Compound  Symmetry  Case  Theory  Result
ordered Hf0.5Ti0.5Si2  F222  -  PET-OMat-S (machine-learned potential)  bulk modulus 134 GPa
Mg4Zn3O7  Imm2  under biaxial strain of +3% in the (010) plane, other dimensions fixed  AM05  theoretical smallest direct gap 1.982 eV
zinc-blende Si0.5Ge0.5  -  -1.6% (001) biaxial strain  Tersoff (force field)  energy relative to the unstrained cell 5.332 meV/atom; mean in-plane stress, positive in tension -2.544 GPa
InAgBr2  R3m  at 4 GPa  PBEsol  change in volume -24.91 %
Bi2MnFeO6  R3  -  LDA  density of states within about 0.2 eV of the Fermi level 0.398 states/eV per atom; spin polarisation near the Fermi level -98.39 %; largest spin moment on one atom 3.479 μB
CrTi2N3  P-3m1  -  PBE  density of states within about 0.2 eV of the Fermi level 0.482 states/eV per atom; spin polarisation near the Fermi level 14.20 %; largest spin moment on one atom 2.279 μB; Drude plasma energy (mean over directions) 5.509 eV; Drude plasma energy (in the basal plane) 5.644 eV; Drude plasma energy (along c) 5.230 eV
wurtzite indium phosphide  P6_3mc  ε_[1-100] = +0.8%, uniaxial  Vashishta (force field)  energy relative to the unstrained cell 0.417 meV/atom; uniaxial stress, positive in tension 0.649 GPa
SnGe4Si7  Cm  ε_[010] = +0.75%, uniaxial  r2SCAN  hole mass (harmonic mean over directions) 0.165 m_e; energy relative to the unstrained cell 0.573 meV/atom; uniaxial stress, positive in tension 1.106 GPa